[r2SCAN] BiGaO3 (Pcca), (010) surface (remark: may be polar): surface energy = 1.99 J/m²
[r2SCAN] CuMnGaS3(112) slab (Cm): surface energy = 0.59 J/m²
[r2SCAN] BaFe2P2(001) slab (I4/mmm): surface energy = 0.76 J/m²
[r2SCAN] Ca2Cd3Sn6(151) slab (Cmcm): surface energy = 0.55 J/m²
[r2SCAN] BaLa2S4(100) slab (I-42d): surface energy = 0.65 J/m²
[r2SCAN] Fe5Ga2Si(010) slab (C2/m): surface energy = 1.66 J/m²
[r2SCAN+rVV10] HgIn2Se4 (I-4), (100) surface: surface energy = 0.53 J/m²
[r2SCAN] rhombohedral BiAlO3(0001) slab (R3c): surface energy = 1.14 J/m²
[r2SCAN] TiIrSi (Pnma), (100) surface: surface energy = 2.38 J/m²
[r2SCAN] L12 Fe3Ni(111) slab: surface energy = 2.31 J/m²
[r2SCAN+rVV10] silver aluminium telluride(102) slab (I-42d): surface energy = 0.48 J/m²
[r2SCAN+rVV10] Cd4TeSe3(100) slab (P-43m): surface energy = 0.52 J/m²
[r2SCAN+rVV10] K2Ag2SnSe4 (P2/c), (100) surface: surface energy = 0.35 J/m²
[r2SCAN] Cu2TcI6 (R-3), (0001) surface: surface energy = 0.04 J/m²
[r2SCAN+rVV10] CuGaTeS(20-1) slab (Cc): surface energy = 0.56 J/m²
[r2SCAN+D4] C2F6 (C2/m), (11-1) surface: surface energy = 0.07 J/m²
[r2SCAN] MgAl2GeN4(230) slab (Pmn21): surface energy = 2.14 J/m²
[r2SCAN+rVV10] bismuth diselenide(001) slab (C2/m): surface energy = 0.26 J/m²
[r2SCAN] mullite-type PbAlO(BO3), (012) slab: surface energy = 0.78 J/m²
[r2SCAN] TaCoSi (Pnma), (210) surface, no spin: surface energy = 2.76 J/m²
[r2SCAN+rVV10] Cd2OTe(110) slab (I-42d): surface energy = 0.58 J/m²
[r2SCAN+rVV10] Mg2OsH4(310) slab (Cmcm): surface energy = 0.98 J/m²
[r2SCAN] potassium hexafluoroarsenate(01-12) slab (R-3): surface energy = 0.18 J/m²
[r2SCAN] monoclinic ZrO2 (P21/c), (111) surface: surface energy = 1.35 J/m²; vs experimental value: ZrO2 (monoclinic, P21/c): mean surface energy = 1.9 J/m² (surface enthalpy, derived from experimental data)
[r2SCAN] Y3Au(111) slab (Pnma): surface energy = 1.13 J/m²
[r2SCAN+rVV10] Cs3SbS3(111) slab (P213): surface energy = 0.29 J/m²
[r2SCAN+U] T-phase BFO(201) slab: surface energy = 0.89 J/m²
[r2SCAN] perovskite calcium ferrate(IV) (Pnma), (100) slab: surface energy = 1.00 J/m²
[PBEsol] Ta2CrB2(221) slab (P4/mbm), no spin: surface energy = 4.02 J/m²
[r2SCAN+rVV10] Ba(C6H4O2N)(NO3) (P-1), (010) surface: surface energy = 0.22 J/m²
[r2SCAN] Ni3Ir2(01-12) slab (R-3m): surface energy = 2.43 J/m²
[r2SCAN] ReCoBe(112) slab (Imma): surface energy = 3.23 J/m²